Calculated properties

Formula	Space group	Case	Theory	Result
full-Heusler GeLiPd2	-	-	PBE+rVV10L	N(E) within ~0.2 eV of E_F 0.456 states/eV per atom; Fermi velocity averaged over the Fermi surface 7.060 10⁵ m/s
trigonal GaIn5N6	P31m, No. 157	+2% uniaxial strain along [1-100]	LDA	lattice constant a 6.050 Å; c-axis lattice parameter 5.551 Å; density 6.967 g/cm³; mean distance to the closest neighbouring atom 2.054 Å; shortest center-to-vertex distance in the In coordination polyhedron 2.123 Å; largest In–ligand distance in the first coordination shell 2.176 Å